Computed values

Zr–N bond cleavage in Zr(OH)3-NHZr(OH)3 (a cluster model of an oxidized zirconium nitride surface) by HF in aqueous solution, 3 additional explicit water molecules, 1 M etchant, pathway in which the metal first binds the incoming group / ωB97M-V/SMD//B3LYP-D4 (remark: this method missed its lab check; the change with temperature is unreliable; rough, as its top isn't a saddle; the metal has fewer neighbors than in many solids, so may react far more easily than its film; the metal may hold too few waters; ωB97M-V's barriers on metals are below measured ones; forms with a further bridge, which can be much lower, were left out) / Gibbs energy barrier at 80 °C (largest rise from the reactants or any minimum reached first) 50.1 kJ/mol / log10 of the Eyring rate per bond in s⁻¹ (80 °C, 1 mol/L of etchant) 5.5
Si–Si bond cleavage in the silicon cluster model SiH2(SiH3)-SiH3 by two HF molecules in aqueous solution, reactants plus 3 explicit H2O, preformed etchant complex conc. 1 M, direct non-adduct route / r²SCAN-D4/SMD//B3LYP-D4 (remark: this method missed its lab check) / Gibbs energy barrier at 25 °C (largest rise from the reactants or any minimum reached first) 119.5 kJ/mol / log10 of the Eyring rate per bond in s⁻¹ (25 °C, 1 mol/L of preassociated etchant) -8.1
SiH2Cl2 adsorbed on Si0.5Ge0.5(100) with OH on the Si and H on the Ge of each dimer, on alternate sides of the row, 0.82 intact molecules per nm² / rev-vdW-DF2//r²SCAN+rVV10 (remark: not checked against measurements; one random arrangement of the alloy) / adsorption energy (negative if bound) -0.47 eV
SiO2 glass of ordinary density modelled by the bond-switching method, one Kr atom, solute at rest in its lowest-energy site in one amorphous cell, centred 3.25 Å from the nearest atom of the solute-free host, minimum solute–host separation r(Kr–O) = 3.27 Å / r²SCAN+rVV10 (remark: the glass is a bond-switching model) / Bader charge of Kr 0.01 e / largest displacement of an atom of the glass 0.03 Å / strain energy of the glass 0.00 eV